Calculated properties

Formula; Symmetry; Case; observed; Method; Result
tetragonal LaCuP2; I4/mmm, tetragonal; -; -; r2SCAN+rVV10; "density 5.86 g/cm³; energy above competing phases 37 meV/atom; cohesive energy 4.87 eV/atom; states at Fermi level 0.22 per eV per atom"
MgAlGe; Pnma; no spin; -; DFT-r2SCAN; "density 3.73 g/cm³; cohesive energy 3.14 eV/atom; states at Fermi level 0.237 per eV per atom"
hexagonal V2CN; P6_3/mmc, hexagonal; -; -; DFT-r2SCAN; "density 6.01 g/cm³; energy above competing phases 67 meV/atom; cohesive energy 6.35 eV/atom; states at Fermi level 0.46 per eV per atom"
rhombohedral Li2ZnGa3; R-3m, rhombohedral; -; -; DFT-r2SCAN; "density 4.74 g/cm³; energy above competing phases 89 meV/atom; cohesive energy 2.38 eV/atom; states at Fermi level 0.27 per eV per atom"
tetragonal Ba2PdO2Cl2; I4/mmm, tetragonal; -; -; DFT-r2SCAN; "density 5.53 g/cm³; energy above competing phases 37 meV/atom; cohesive energy 4.62 eV/atom; states at Fermi level 0.38 per eV per atom"
Sr2SnGeO6; I4/m; -; -; DFT-r2SCAN; "density 6.35 g/cm³; energy above competing phases 45 meV/atom; cohesive energy 5.23 eV/atom"
ScOBr; Cmcm; -; -; r2SCAN+rVV10; "density 3.68 g/cm³; energy above competing phases 9 meV/atom; cohesive energy 5.92 eV/atom"
AcTe2; P4/nmm; -; -; r2SCAN+rVV10; "density 7.76 g/cm³; energy above competing phases 8 meV/atom; cohesive energy 4.63 eV/atom; states at Fermi level 0.16 per eV per atom"
rhombohedral Ca2Si2Br; R-3m, rhombohedral; -; -; r2SCAN+rVV10; "density 3.11 g/cm³; cohesive energy 4.10 eV/atom; states at Fermi level 0.307 per eV per atom"
CaRhIn5; P4/mmm; -; -; DFT-r2SCAN; "density 7.32 g/cm³; energy above competing phases 10 meV/atom; cohesive energy 3.26 eV/atom; states at Fermi level 0.33 per eV per atom"
triclinic YB3O6 (yttrium metaborate); P1, triclinic; -; -; DFT-r2SCAN; "density 3.15 g/cm³; cohesive energy 6.91 eV/atom"
hexagonal TlSc2Ga3O9; P6_3cm, hexagonal; -; -; DFT-r2SCAN; "density 6.32 g/cm³; energy above competing phases 34 meV/atom; cohesive energy 5.37 eV/atom"
Tl2TeCl6; Fm-3m; -; -; r2SCAN+rVV10; "density 4.97 g/cm³; energy above competing phases -45 meV/atom; cohesive energy 2.71 eV/atom"
2H-barium nickelate; -; -; -; r2SCAN+U+rVV10; "density 6.23 g/cm³; energy above competing phases -72 meV/atom"
rhombohedral Li2RhF; R-3m, rhombohedral; -; -; DFT-PBEsol; "density 5.42 g/cm³; states at Fermi level 0.41 per eV per atom"
rhombohedral Ba(IO3)2 (barium iodate); R3, rhombohedral; -; Ba(IO3)2 (C2/c): density = 5.23 g/cm³ (293 K); optB86b-vdW; "density 4.73 g/cm³; energy above competing phases 98 meV/atom"